Computed values

Formula & Space group & Case & Theory & Result \\
\hline
Pd4Pt4Sb & I4/mmm & 121Sb Mössbauer spectrum & DFT-r2SCAN & Sb isomer shift relative to InSb 1.84 mm/s; Mössbauer quadrupole coupling of antimony -0.99 mm/s; main component Vzz of the EFG tensor at Sb 2.26 ×10²¹ V/m²; asymmetry parameter of the electric field gradient at Sb 0.00 \\
tetragonal La5Co2Sn & I4/mcm & - & DFT-r2SCAN & Bader partial charge averaged over La sites 0.98 e; Bader partial charge averaged over Co sites -1.50 e; Bader partial charge averaged over Sn sites -1.89 e \\
rhombohedral Ti2AgN & R-3m & - & DFT-r2SCAN & bare Drude plasma energy 2.66 eV; unscreened plasma energy (minimum over polarisation directions) 2.02 eV; ħω of the lowest plasmon 13.24 eV; solar absorptance αs (opaque) 43 %; T_vis of a 10 nm film 28 %; spectral extent of optical hyperbolicity 0.00 eV \\
monoclinic Cu3AsS3 & C2/c & - & DFT-r2SCAN & V/N 17.7 Å^3/atom \\
CuAu12Zn3 & P4/mmm & - & DFT-r2SCAN & 450 nm reflectance 50 %; 550 nm reflectance 50 %; 633 nm reflectance 85 %; 650 nm reflectance 86 % \\
La2Ag4Zn5 & Fmmm & - & DFT-r2SCAN & formation energy -0.26 eV/atom \\
Y4AlSe3 & Cmmm & - & r²SCAN+rVV10 & ε2^inter(3 eV) 5.9; ε2^inter(5 eV) 5.8 \\
Sc4GaSiO & Cmcm & - & DFT-r2SCAN & stiffness coefficient c11 208 GPa; stiffness coefficient c12 54.8 GPa; stiffness coefficient c13 55.0 GPa; stiffness coefficient c22 158 GPa; stiffness coefficient c23 55.1 GPa; stiffness coefficient c33 207 GPa \\
tetragonal Sr2Pt3ZnSi4 & P-4m2 & - & DFT-r2SCAN & CIE 1976 lightness 79; CIELAB red-green coordinate a* 3; b* value 9; C* (CIELAB color) 9 \\
hexagonal Fe3(BO3)F3 & P63/m & - & r²SCAN+U & main component Vzz of the EFG tensor at O -5.77 ×10²¹ V/m²; asymmetry parameter of the electric field gradient at O 0.92; unsigned quadrupole coupling constant (QCC) of O 3.57 MHz; highest nuclear quadrupole resonance frequency of oxygen 0.957 MHz; main component Vzz of the EFG tensor at F -5.34 ×10²¹ V/m²; asymmetry parameter of the electric field gradient at F 0.33 \\
tetragonal MnRh4CuIn2 & P4/mmm & - & DFT-r2SCAN & volume scaling exponent of the magnetic moment 0.45; hydrostatic bulk modulus 180 GPa \\
monoclinic Na2US3 & C2/m & - & DFT-HSE06 & theoretical band-gap energy 2.39 eV \\